Computed values

Compound & System & Functional & Remark & Isotropic hyperfine parameter a for ¹⁷O [MHz] & Electron–nuclear dipolar coupling constant T for ¹⁷O (A∥ = A_iso + 2T) [MHz] \\
\hline
alpha-quartz SiO2 & P at the Si position neighboring C at the O position, charge 0, spin 1/2, about C1 symmetry, nucleus: O with 1 P at 1.58 Å and 1 Si at 1.65 Å, 2.64 Å from the atom with the most spin & r2SCAN on HSE06 geometries & in a test radical the isotropic part was over 25% off the all-electron value & -7.99 & -6.15 \\